Calculated properties

Task: estimate the LDA result for SrCu2Al3 in P6/mmm (remark: doubtful).
Answer: DOS near EF (about ±0.4 eV) 0.336 states/eV per atom

Task: estimate the GGA-PBEsol result for La2Pd4Zn3In in P-4m2.
Answer: DOS near EF (about ±0.4 eV) 0.575 states/eV per atom

Q: What does GAM give for a neutral Y interstitial in YAl6 in P4/nbm (28-atom cell)?
A: The DOS near EF (about ±0.4 eV) is 0.391 states/eV per atom.

Task: estimate the r2SCAN+D3(BJ)-ATM result for the neutral O interstitial (Oᵢ) in Ta₂W₃Mo₃ in Pmm2 (32-atom cell).
Answer: DOS near EF (about ±0.4 eV) 0.454 states/eV per atom

Q: What does GGA-PBEsol give for Co₃Pd₂ in P6̄m2?
A: The DOS near EF (about ±0.4 eV) is 1.078 states/eV per atom, the electron spin polarization in an energy window around EF is -55.98 %, the modulus of rigidity (Hill average) is 82.77 GPa, the modulus of elasticity (Hill average) is 220.4 GPa, the elastic tensor component C11 is 349.8 GPa and the elastic tensor component C12 is 166.3 GPa.

Task: estimate the HSE result for B substituting for N (B_N) (next to 3 Ti and 3 Zr) in ZrTiV₂N₄ in R3̄m (12.5% B).
Answer: DOS near EF (about ±0.4 eV) 0.329 states/eV per atom

Q: What does r²SCAN give for Ta₃Cr in Fm3̄m?
A: The DOS near EF (about ±0.4 eV) is 1.185 states/eV per atom.

Task: estimate the rMS-RPBEl result for W substituting for Al (site 2 of 2) in D022 VAl3 in I4/mmm (16.7% W).
Answer: DOS near EF (about ±0.4 eV) 0.613 states/eV per atom

Task: estimate the GGA-PBEsol result for L10 NiFe in P4/mmm.
Answer: DOS near EF (about ±0.4 eV) 0.838 states/eV per atom, electron spin polarization in an energy window around EF -20.37 % and largest local spin magnetic moment μ_spin 2.547 μB
In experiments on Fe0.5Ni0.5 (alloy, Fm-3m), the ordered moment is 2.6 μB (for Fe, neutron diffraction and magnetometry).

Task: estimate the r²SCAN result for a neutral Pd vacancy (next to 2 Au, 4 In and 6 Pd) in Pd5AuIn2 in I4/mmm (32-atom cell).
Answer: DOS near EF (about ±0.4 eV) 0.429 states/eV per atom

Q: What does r2SCAN+rVV10 give for HfTi4Zn5 in P4/mmm?
A: The DOS near EF (about ±0.4 eV) is 0.588 states/eV per atom.

Q: What does r²SCAN give for neutral interstitial Ga (Gaᵢ) in Sr₄Zn₃Ga in Pmm2 (32-atom cell)?
A: The DOS near EF (about ±0.4 eV) is 0.731 states/eV per atom.

Q: What does HLE17 give for a neutral Ca vacancy (VCa) in Ca₂PdAl₃ in R3̄m (24-atom cell)?
A: The DOS near EF (about ±0.4 eV) is 0.486 states/eV per atom.

Task: estimate the rVV10 result for Bi substituting for Nb (site 2 of 2) in NbSe2 in P63/mmc (1 in 12).
Answer: DOS near EF (about ±0.4 eV) 0.604 states/eV per atom

Task: estimate the LDA result for Ba₃Au₂In₇ in R3̄m.
Answer: DOS near EF (about ±0.4 eV) 0.496 states/eV per atom

Q: What does optB86b-vdW give for a neutral Nb vacancy (VNb) (site 3 of 3) in Nb₅Te in Cmmm (24-atom cell)?
A: The DOS near EF (about ±0.4 eV) is 0.905 states/eV per atom.

Task: estimate the SOGGA11 result for LaTi₂B₂ in Fmmm.
Answer: DOS near EF (about ±0.4 eV) 0.763 states/eV per atom

Q: What does HISS give for neutral antisite Au on the Sc sublattice (AuSc) (8-fold site) in Sc₃Pt₂Au in P4/mmm (24-atom cell)?
A: The DOS near EF (about ±0.4 eV) is 0.384 states/eV per atom.

Q: What does GGA-PBEsol give for Y substituting for Pt (YPt) in PtCu₃ in Pm3̄m (1 in 8)?
A: The DOS near EF (about ±0.4 eV) is 0.401 states/eV per atom.

Q: What does HSE give for Ga substituting for Zn (GaZn) (site 1 of 3) in YbZn₁₁ in I4₁/amd (1 in 22)?
A: The DOS near EF (about ±0.4 eV) is 0.194 states/eV per atom.

Task: estimate the vdW-DF2 result for Al substituting for Si in Sr2Ir2GaSi in P4mm (1 in 4).
Answer: DOS near EF (about ±0.4 eV) 0.447 states/eV per atom

Q: What does r²SCAN give for the neutral N interstitial (Nᵢ) in YPt₂Al₃ in P3̄m1 (54-atom cell)?
A: The DOS near EF (about ±0.4 eV) is 0.328 states/eV per atom.

Q: What does r2SCAN+D3(BJ) give for a neutral Mg-on-Pd antisite (12-fold site) in MgPd5Ga in P4/mmm (28-atom cell)?
A: The DOS near EF (about ±0.4 eV) is 0.403 states/eV per atom.

Task: estimate the r2SCAN+rVV10 result for a Na dopant on a Sc site in rock-salt scandium monosulfide in Fm-3m, no. 225 (1 out of 16).
Answer: DOS near EF (about ±0.4 eV) 0.483 states/eV per atom

Q: What does HISS give for Ta substituting for Nb (Ta_Nb) (site 1 of 3) in Nb₃V₂C₂N₃ in P3m1 (1 in 12)?
A: The DOS near EF (about ±0.4 eV) is 0.364 states/eV per atom.

Q: What does GGA-PBEsol give for Ge substituting for P (GeP) (next to 3 Al and 1 Ga) in Ga₅Al₃N₆P₂ in Cm (1 in 4)?
A: The DOS near EF (about ±0.4 eV) is 0.058 states/eV per atom.

Task: estimate the r²SCAN result for Ge substituting for Al (GeAl) (next to 6 Ag and 4 Al) in YAg₇Al₅ in C2 (1 in 10).
Answer: DOS near EF (about ±0.4 eV) 0.284 states/eV per atom

Task: estimate the HISS result for a neutral Si vacancy (VSi) (4-fold site) in Sr₂Pt₄NiSi₃ in P4̄m2 (30-atom cell).
Answer: DOS near EF (about ±0.4 eV) 0.397 states/eV per atom

Task: estimate the r²SCAN result for Ta substituting for W (TaW) in WSnS₄ in Cm (1 in 6).
Answer: DOS near EF (about ±0.4 eV) 0.302 states/eV per atom

Q: What does GGA-PBEsol give for La₄ZnCd₂HgSi₄ in C2?
A: The DOS near EF (about ±0.4 eV) is 0.623 states/eV per atom and the mixing enthalpy with respect to Imm2 La₂ZnCdSi₂ and Imm2 La₂CdHgSi₂ is -1.021 meV atom⁻¹.

Task: estimate the optB88-vdW result for neutral antisite Se on the Pt sublattice (SePt) in SnPtSe₄ in P3̄m1 (24-atom cell).
Answer: DOS near EF (about ±0.4 eV) 0.238 states/eV per atom

Task: estimate the r2SCAN+SOC result for a neutral Sc vacancy (VSc) in ScAgZn₂ in F4̄3m (32-atom cell).
Answer: DOS near EF (about ±0.4 eV) 0.404 states/eV per atom